formula  space group  system  theory  remark  result  measured
orthorhombic RbKAuP  Amm2, #38  Ge substitutional on P (6-fold site), 1 in 8  DD-PBE0  -  calculated largest gap near E_F 1.241 eV; calculated highest occupied to lowest unoccupied eigenvalue gap 1.241 eV; total spin magnetic moment of the cell 1 Bohr magnetons; largest atomic spin magnetic moment 0.230 Bohr magnetons  -
monoclinic Sr2Hf3S8  C2/m, #12  -  HSE06  -  calculated largest gap near E_F 2.644 eV; calculated highest occupied to lowest unoccupied eigenvalue gap 2.644 eV  -
orthorhombic MgIn2O4 (magnesium indium oxide)  Imma, #74  Ag substitutional on Mg, 1 in 4  PBEsol+D3(BJ)  -  calculated largest gap near E_F 0.663 eV; calculated highest occupied to lowest unoccupied eigenvalue gap 0.000 eV  -
2H-tungsten diselenide  -  Ge substitutional on W, 1 in 18  HSE06+D3(BJ)  doubtful  calculated largest gap near E_F 0.455 eV  undoped WSe2 (layer-type, P63/mmc): band gap 1.2 eV